Calculated properties

- aqueous oxidation of the Si-H bond of Si(NH2)3-H (a cluster model of hydrogen-rich nitride or polysilazane) by H2O2, explicit solvation by 3 extra waters, 1 molar etchant, oxidation in more than one elementary step: ωB97M-V/SMD//B3LYP-D4 (remark: this method missed its lab check) Gibbs energy of the fourth intermediate relative to the separated reactants (adduct, 25 °C) -22.4 kJ/mol, Gibbs energy of the product complex relative to the separated reactants (25 °C) -460.5 kJ/mol
- aqueous cleavage of the Si-O bond of Si(OSiH3)F2-OSiH3 (a cluster model of SiO2) by water (helped by NH4⁺), 3 added explicit waters, c(etchant) = 1 mol/L, along the associative path: r2SCAN-D4/SMD//B3LYP-D4 (remark: this method missed its lab check) Gibbs energy of the fourth intermediate relative to the separated reactants (adduct, 25 °C) 47.9 kJ/mol, Gibbs energy of the fourth transition state relative to the separated reactants (Si-O breaks, 25 °C) 52.2 kJ/mol, Gibbs energy of the product complex relative to the separated reactants (25 °C) 30.4 kJ/mol